VLiTe2 in P-6m2 by SevenNet-l3i5 (machine-learned potential) -> maximum zone-centre phonon frequency ω_max of the modelled cell 274.3 1/cm, relative energy vs. P63/mmc ordering 47.13 meV per atom